rhombohedral VWCN (R3m) / PET-OMAD-S (machine-learned potential) / shear modulus (Hill average) 146.2 GPa / Young's modulus (Hill average) 379.1 GPa / elastic constant C11 491.1 GPa / elastic constant C12 225.9 GPa / elastic constant C13 213.9 GPa / elastic constant C33 503.1 GPa
rhombohedral CrMoN2 (R-3m) / MACE-MPA-0 (machine-learned potential) (remark: not the ground state; doubtful: it relaxed to a cell whose proportions differ from the given one's by over 8%) / shear modulus (Hill average) 87.97 GPa / Young's modulus (Hill average) 232.9 GPa / elastic constant C11 379.0 GPa / elastic constant C12 172.4 GPa / elastic constant C13 161.7 GPa / elastic constant C33 266.2 GPa
wurtzite BeTe (P6_3mc) / MACE-MPA-0 (machine-learned potential) / shear modulus (Hill average) 36.17 GPa / Young's modulus (Hill average) 90.79 GPa / elastic constant C11 115.5 GPa / elastic constant C12 44.01 GPa / elastic constant C13 25.75 GPa / elastic constant C33 134.3 GPa
rhombohedral CaSrNF (R3m) / SevenNet-0 (machine-learned potential) / shear modulus (Hill average) 25.53 GPa / Young's modulus (Hill average) 66.99 GPa / elastic constant C11 116.7 GPa / elastic constant C12 44.74 GPa / elastic constant C13 31.04 GPa / elastic constant C33 93.39 GPa